Within HSE06, ordered Mg₀.₂₅Cd₀.₇₅Se₀.₇₅S₀.₂₅ (R3m) (remark: doubtful: it includes the strain energy of another functional's geometry) is found to have a mixing energy relative to MgCd₃S₄ and MgCd₃Se₄ in the P4̄3m structure of 4.532 meV per atom.